DFT results

SnGeO3 in P21/c was studied in r²SCAN+rVV10, where its hole effective mass (harmonic mean over directions) equals 1.281 m0.

Within PBEsol, orthoenstatite-type magnesium metagermanate (-2.25% biaxial strain in the (001) plane) (remark: doubtful) is found to have a hole effective mass (harmonic mean over directions) of 6.390 m0.

Na₂PdO₃ in C2/m, #12 was studied in PBEsol (remark: doubtful), where its hole effective mass (harmonic mean over directions) equals 2.044 m0.

delafossite silver indium oxide (-3% biaxial strain in the (11-20) plane, other dimensions held) was studied in GAM (remark: doubtful), where its hole effective mass (harmonic mean over directions) equals 1.472 m0.

Mg₃Si₂GeP₆ in C2, #5 was studied in TASK (remark: doubtful), where its hole effective mass (harmonic mean over directions) equals 0.792 m0.

Within r2SCAN, K₂O (dipotassium oxide) in P4₂/mnm, #136 (remark: doubtful) is found to have a hole effective mass (harmonic mean over directions) of 4.045 m0.

Within r²SCAN+D3(BJ), C₁₄H₁₄Cl₂N₂OZn in P1̄, #2 (at 2 GPa) (remark: doubtful) is found to have a hole effective mass (harmonic mean over directions) of 1.781 m0.

Ba₄SnGe₃O₁₂ in P1, #1 was studied in r2SCAN, where its hole effective mass (harmonic mean over directions) equals 3.019 m0.